{"formula": "InGaZnO4 in a low-density amorphous state at 5.53 g/cm³", "case": "In atom (with a share of the trapped electrons; neighbours O at 2.14, 2.21, 2.30 and 2.42 Å; nearest metal Zn at 2.61 Å; 4.13 Å from the defect) at an O vacancy holding one H (charge -1; as H on metal; the missing O was bonded to 1 Ga and 2 Zn; nearest metals Ga at 1.6 Å, Zn at 2.4 Å, Zn at 2.8 Å, Zn at 3.3 Å and Ga at 3.3 Å)", "xc": "HSE06 ΔSCF on r2SCAN geometries", "remark": "not checked against measurements; a learned potential made the glass; metals trap two of the electrons, and in HSE06 such forms are almost never as stable as charge +1; without the cell's charged background, about 0.2 eV higher per unit of positive charge", "core-electron binding energy shift ΔCEBE of In 3d from the In mean in the defect-free film [eV]": -0.01}